With r2SCAN+rVV10, we obtain for a free-standing (100) slab of antipolar orthorhombic (Pbca) HfO₂ with 8 cation layers (clean slab, indexed to a 10.0 × 5.2 × 5.0 Å bulk cell) (remark: not checked against measurements) a surface energy (mean of both faces) of 2.37 J/m², an energy relative to the bulk monoclinic (P21/c) phase of 510.3 meV per cation, an energy of the crystal that it was cut from relative to the bulk monoclinic (P21/c) phase of 24.0 meV per cation and a magnitude of the difference between its faces' vacuum levels of 0.00 eV.